formula, symmetry, method, average volume per atom [Å³ per atom]
Sc₆Hf₄C₈Bi, "R3̄m, No. 166", r²SCAN, 14.9
NiGe₇V₈O₃₂, "Fmm2, No. 42", r2SCAN+U, 9.6
Zn₃WO₆, "I4̄2m, No. 121", r2SCAN+rVV10, 11.5
HfTa₂Co₂CuInSnGe, "P3m1, No. 156", r²SCAN, 17.2
LuInSe₂, "R3̄m, No. 166", r2SCAN+rVV10, 26.9
MgHfN₂, "R3̄m, No. 166", GGA-PBEsol, 11.1
AgIrS₂, "P2₁/m, No. 11", r2SCANh, 19.5
GaIr(BO₃)₂, "R3̄, No. 148", r²SCAN, 8.9
ordered RuGe₀.₁₂₅Si₀.₈₇₅, "Pm3̄m, No. 221", r²SCAN, 12.5
Zr₉N₁₀, "P6₃/mmc, No. 194", GGA-PBEsol, 11.9
CaHfN₂, "R3̄m, No. 166", r²SCAN, 13.0
MgMn₆Sn₄Si₂, "P6/mmm, No. 191", r²SCAN, 17.0